DFT results

With HSE06-D3//r2SCAN+rVV10, we obtain for benzaldehyde adsorbed on dried amorphous SiO2, with strained, exposed Si and 1.4 free OH per nm² (coverage 0.69 per nm², reacted: its O on 1 Si, 1 of its C on 1 O, inserted into a surface bond, and in the surface 1 Si-O bond opened) (remark: the same calculation in r2SCAN+rVV10 missed its lab check; one small patch, and a learned potential made the glass; the surface is metastable, as it has a lower form; other products may be lower) a ΔE_ads, reactive, from the gas phase (exothermic < 0) of -2.18 eV. Calculations on a N₂ molecule at an interstitial site in amorphous InGaZnO with an In:Ga:Zn ratio of 1:3:2 (site next to a void, relaxing at q = 0 to an N₂ molecule with no N–metal bonds, Fermi level at the CBM, referenced to gas-phase N₂) with HSE06 hybrid DFT (remark: a learned potential made the glass; not checked against measurements; without dispersion; one site in one model) yield a defect formation energy E^f[X^q] for q = 0 of 1.21 eV. With r2SCAN meta-GGA, we obtain for an O atom (bonded to 4 Ga; 3.26 Å from the defect) at an O vacancy (charge 0; the missing O was bonded to 2 Ga; nearest metals Ga at 1.3 Å, Ga at 1.6 Å, Ga at 3.0 Å, Ga at 3.5 Å and Ga at 3.7 Å) in amorphous Ga₂O₃ (remark: not checked against measurements; a learned potential made the glass; includes a lasting rearrangement of the glass; with the core hole its sign may differ) an initial-state chemical shift of the O 1s binding energy from its mean in the defect-free film of 0.17 eV and a ΔEB(O 1s, initial state) with respect to the same site in the defect-free cell of -0.03 eV. Calculations on an O atom (bonded to 1 In and 2 Ga; 3.74 Å from the defect) at interstitial H (charge -1; as H on metal; nearest metals Ga at 1.8 Å, In at 2.0 Å, In at 2.7 Å, In at 3.0 Å and Ga at 3.0 Å) in amorphous phase of In-Ga-Zn-O with 2:2:1 cation stoichiometry with LAK on r2SCAN geometries (remark: such values missed their lab check; a learned potential made the glass; usually not the lowest form at this charge) yield a ¹⁷O quadrupolar coupling constant C_Q of 5.33 MHz.